Task: estimate the RPBE result for H at the Ir(111)/TaN(0001) coincidence interface with N-terminated WC-type TaN (one solute atom per 1.02 nm², matched at 16:13 surface cells, rotated by 13.9°, TaN strained by 2.7% and 2.7%) (remark: not checked against measurements; an idealized interface, with no sites tried inside the TaN).
Answer: segregation energy from interstitial solution in bulk iridium to the energetically most favourable site (negative if bound) -1.60 eV